Cd2SeTe (I-42d), at 2 GPa | GGA-PBEsol | lowest optical phonon frequency at Γ (imaginary shown as negative): 30.57 cm⁻¹
ordered WS₁.₂₅Se₀.₇₅ (P3m1), under 1 GPa pressure | HISS+SOC | calculated minimum vertical band gap: 0.739 eV